low-density a-InGaZnO4 (ρ = 4.75 g/cm³), Zn atom (with a share of the trapped electrons; neighbours O at 1.93, 1.94 and 2.03 Å; nearest metal In at 2.64 Å; 1.99 Å from the defect) at an O vacancy holding one H (charge -1; as H on metal; the missing O was bonded to 1 In, 1 Ga and 1 Zn; nearest metals In at 2.0 Å, Zn at 2.0 Å, Ga at 2.0 Å, Ga at 3.0 Å and Zn at 3.7 Å) by DFT (r2SCAN) (remark: a learned potential made the glass; it may ionize in a larger cell; metals trap two of the electrons, and in HSE06 such forms are almost never as stable as charge +1) → additional s electron count in the atom's sphere compared with its defect-free value 0.05